Computed values

1. NH₃-promoted aqueous hydrolysis of the Si-Si bond of Si(SiH₃)₂(OH)-SiH₃ (Si cluster model), 3 added explicit waters, c(etchant) = 1 mol/L, along the associative path: LC-ωPBE-D3(BJ)/SMD//B3LYP-D4 (remark: this method missed its lab check; no saddle was found, so a constrained structure stands in for it) relative Gibbs energy of TS2 (Si-Si cleavage, 25 °C, separated reactants = 0) 93.0 kJ mol⁻¹
2. H₃O⁺-assisted cleavage of the Si-O bond in the HSQ model cluster SiH₂(OH)-OSiH₃ by aqueous HF, associative route in 1 M pre-associated etchant with 3 extra explicit solvent waters: LC-ωPBE-D3(BJ)/SMD//B3LYP-D4 (remark: this method missed its lab check; in ωB97M-V/SMD it lies below a neighboring minimum, so is no barrier from that side) Gibbs free energy of the second transition state (H transfer) relative to the separated reactants at 25 °C 38.6 kJ mol⁻¹, Gibbs free energy change at 25 °C from the isolated reactants to the third transition state (transfer of hydrogen) 44.6 kJ mol⁻¹, ΔG(TS4) vs. separated reactants (Si–O cleavage, 25 °C) 29.8 kJ mol⁻¹